Simulation summary

Task: estimate the HSE06 (partly with r2SCAN force constants) + T-matrix and Boltzmann transport result for substitutional Ru on the C site in 4H-SiC (P6₃mc) (1×10²⁰ cm⁻³ neutral defects on carbon k sites in 4H) (remark: the same calculation in r2SCAN missed its lab check; from a small supercell, whose images affect the defect strongly; rough, as it relaxed to another structure than r2SCAN's; that move may be an artifact of one k-point).
Answer: lattice thermal conductivity at 300 K (perpendicular to c) 147 W/(m K) and lattice thermal conductivity at 300 K (along c) 131 W/(m K)

Task: estimate the r2SCAN + T-matrix and Boltzmann transport result for substitutional Ti on the Mg site in MgO (defect charge +1, spin moment 1 μ_B, 1×10²⁰ defects per cm³, phonon-electron scattering not included) (remark: this method missed its lab check on dopants that give free carriers; leaves out scattering by the defect's spin or reorientation).
Answer: lattice thermal conductivity at 300 K (with only the defect's mass change) 48.3 W/(m K)